First-principles data

BaAg2AlSe4 in I222 by DFT-PBEsol -> formation energy per atom -0.8 eV/atom
Ta2Ni12AlGa in I4/mmm by DFT-PBEsol -> formation energy per atom -0.4 eV/atom
Mg3Y2LuN3O3 in C2/m by DFT-r2SCAN -> formation energy per atom -2.3 eV/atom
La2GaAl2Ge in P-6m2 by DFT-HSE06 (remark: doubtful: it includes the strain energy of another functional's geometry) -> formation energy per atom -0.8 eV/atom
CaInSbSe in R3m by DFT-HSE06 (remark: doubtful: it includes the strain energy of another functional's geometry) -> formation energy per atom -1.0 eV/atom
HfRhIn5 in P4/mmm by PET-OMat-S (machine-learned potential) -> formation energy per atom -0.2 eV/atom
Ge6Se5Te in C2/m by DFT-HSE06 (remark: doubtful: it includes the strain energy of another functional's geometry) -> formation energy per atom -0.1 eV/atom
AlGaSSe2 in Cm, ordered Cm structure with 57% unlike-atom pairs by WC (remark: doubtful: it includes the strain energy of another functional's geometry) -> formation energy per atom -0.8 eV/atom
In2STe2 in R-3m by GAM (remark: doubtful: it includes the strain energy of another functional's geometry) -> formation energy per atom -0.1 eV/atom
MoIr3Pt4 in I4/mmm by DFT-r2SCAN -> formation energy per atom -0.1 eV/atom
TaNbW2Se6Te2 in P3m1 by rev-vdW-DF2 (remark: doubtful: it includes the strain energy of another functional's geometry) -> formation energy per atom -0.4 eV/atom
Ge4SeTe3 in Cm by DFT-PBEsol -> formation energy per atom -0.1 eV/atom